A15 Mo₃Si [Pm3̄n], substitutional Au on the Si site (AuSi), 1 of 8 replaced | MACE-MPA-0 (machine-learned potential) | substitution energy 1.88 eV
W2MoSiC4 [P3m1], (11-20) surface, 4.7 Å film | HSE06 | calculated smallest direct gap 0.505 eV
ScRh2Ni [P4/mmm], Ag substituting for Rh, 1 in 16 | r²SCAN | substitution energy 0.81 eV
tetragonal HfNi₂Si₂(100) surface [I4/mmm], t_film = 7.4 Å | PBEsol | work function 4.76 eV
tetragonal Ta₆WMo(100) surface [I4/mmm], t_film = 9.1 Å | r²SCAN | surface energy 2.71 J/m2
CaLaS2 [P4/mmm], (110) surface, 17.2 Å film | HSE06 | density of states within about 0.2 eV of the Fermi level 0.247 states/eV per atom
orthorhombic KAuO₂(100) surface [Cmcm], t_film = 8.7 Å | r²SCAN | electron affinity 2.37 eV
BaTiPt [P4/nmm], (100) surface, 11.3 Å film | r2SCAN+SOC | density of states within about 0.2 eV of the Fermi level 1.373 states/eV per atom